r2SCAN+rVV10 predicts that the (100) surface of CsSrAsSe4 (space group P212121) has a surface energy of 0.21 J/m2.
r2SCAN+rVV10 gives MnZn<sub>2</sub>RbCsTe<sub>4</sub> (321) (space group Ima2, #46) a surface energy of 0.34 J/m2.
r2SCAN+rVV10 gives the (11-21) surface of Cu2Be13Te14 (space group P3m1) a surface energy of 0.58 J/m2.
r2SCAN meta-GGA gives the (001) surface of ZnInAlO4 (space group P2/m) a surface energy of 0.57 J/m2.